formula	space group	case	method	result
Ga8Sr	I4/mmm	wavelength: 800, thickness: 10	PBEsol	yellowness b* -1; chroma C* 1; share of sunlight that a flat surface absorbs 20 %; transmittance of daylight through a film 10 nm thick 10 %; width of the hyperbolic range of photon energy 0.00 eV; contrast of the reflectance between polarisations at 800 nm 6 points
C2Zr3	R-3c	-	PBEsol, Reuss's bound at 300 K	Reuss bulk modulus at 300 K by PBEsol 180.1 GPa
CN	Pnnm	-	HSE06	calculated band gap 5.2 eV
LiScTe2	P-3m1	-	r2SCAN+rVV10	formation energy -1.4 eV/atom
Cd2P3I	C2/c	-	r2SCAN	density 5.08 g/cm³; energy above competing phases 4 meV/atom; cohesive energy 2.59 eV/atom
O4RhV	I41md	-	HSE06	calculated least direct gap 1.37 eV
Ba2SrSi	P4/nmm	-	r2SCAN	formation energy -0.3 eV/atom
Nb2O10Sr3Ti	Cmcm	-	r2SCAN	formation energy -3.3 eV/atom